According to PBEsol, the (1 1 0) intermetallic WMo₃ surface (Fm3̄m) (8.9 Å thick film) has a workfunction of 4.73 eV.
According to r2SCAN+rVV10, an arsenic atom occupying a sulfur lattice site (next to 2 Mo and 1 W) in a sheet of WMoS₂Se₂ (1 out of 12) (remark: doubtful: the cell isn't fully relaxed) has an energy of substitution of 2.35 eV.
At the r2SCAN level, O substituting for N in HfZrN (P3m1) (1 in 9) shows an energy of substitution of -1.61 eV.
At the r2SCAN level, intermetallic Mn₄FeNi₅ (P4/mmm) shows a heat of formation of -0.23 eV/atom.
At the PBEsol level, a neutral missing zinc atom (5-fold site) in yttrium zinc silicide Y₂Zn₅Si (P2₁/m) (relative to the pure elements, supercell of 32 atoms) shows a formation energy E_f of 1.49 eV.
At the PBEsol level, a neutral missing sulfur atom (site 2 of 2) in Y₈As₃PS₄ (R3̄m) (relative to the pure elements, supercell of 32 atoms) shows a formation energy E_f of 4.47 eV.
According to r2SCAN, Mn₅FeGeGa (Amm2) has an electronic density of states near the Fermi level (within about 0.4 eV) of 0.824 states/eV per atom, a spin polarization near the Fermi level of -1.65 % and a largest atomic spin magnetic moment of 2.436 μB.
According to PBEsol, the (1 0 0) surface of indium gallium arsenide InGaAs₂ (P4̄m2) (14.5 Å thick film) has an ionization potential (IP) of 4.79 eV.
According to PBEsol, the (1 0 0) intermetallic RhAg₂Zn₅ surface (I4/mmm) (3.9 Å thick film) has a surface formation energy of 1.25 J m⁻².
At the HSE06 level, Al₃GaN₂PSb (Amm2) shows an electronic density of states near the Fermi level (within about 0.4 eV) of 0.104 states/eV per atom.
At the PBEsol level, Mo substituting for Mg in wurtzite MgTe (P63mc) (1 in 24) shows an energy of substitution of 4.80 eV.
According to HISS, the (1 0 0) GdCuOSe surface (P4/nmm) (5.8 Å thick film) has a largest atomic spin magnetic moment of 6.927 μB.
According to r2SCAN, a neutral zirconium antisite on the cobalt site (site 4 of 4) in intermetallic Zr₃NbCo₈ (Cm) (relative to the pure elements, supercell of 36 atoms) has a formation energy E_f of 0.96 eV.
At the r2SCAN+D3(BJ)-ATM level, the (100) surface of RbCaF3 (P4/mbm) (12.5 Å film) shows an EA of 1.16 eV.
At the r2SCAN level, intermetallic MnIr₃ (P6₃/mmc) (remark: not the ground state) shows a mean atomic volume of 13.9 A^3/atom.
According to r2SCAN, a (110) film of BaVS3 (about 11 Å thick, with Se for the outermost S) has a theoretical bandgap energy of 0.00 eV.